Calculated properties

Compound, Case, Functional, Remark, Result
gaseous ScCl, name: scandium monochloride, binary-encounter-Bethe (BEB) theory on Hartree-Fock orbitals with an ωB97M-V threshold, not checked against measurements; its ionization threshold is unsure; a ground state's spin is unsure; spin-contaminated, total electron-impact ionization cross section at 10 eV 1.47 Å²
clean α-Al2O3(1-102) surface, "etch step *AlBr + HBr(g) → *AlBr-Br + H (on 1 O), where Br is shared with Al (HBr splitting its H-Br bond; once the site has reacted with 1 HBr), lateral cell size: 1.22 nm²", r2SCAN+rVV10, charges from the smooth valence density, "total Bader charge of the atoms that came from the gas (after the step, with any gaseous product gone) -0.11 e"
glassy GeO2, "reaction Ge-O + HCl → Ge-Cl + H-O of one molecule with one Ge-O bond, local geometry of one site selected for a low transition state: Ge–O 1.75 Å, Ge–O–Ge 128°, 4 O nearest neighbours at the attacked Ge, 2 Ge at the leaving O", r2SCAN on r2SCAN+rVV10 geometries, the same calculation in r2SCAN+rVV10 missed its lab check on reaction energies; a learned potential made the glass, "reaction energy (from the free gas and the empty glass, negative if favourable) -0.15 eV"
Sn(C10H12N2O8)²⁻ (aq), "roughly trigonal prismatic, singlet, ligand bound by 2 amine N and 4 carboxyl O; ligand, in any protonation state: ethylenediaminetetraacetate", ωB97M-V/SMD//B3LYP-D4 with no outer waters, -, HOMO energy -8.214 eV; LUMO energy (may be a diffuse state) 0.890 eV; continuum solvation energy -750.4 kJ/mol; dipole moment (about the center of mass) 12.49 D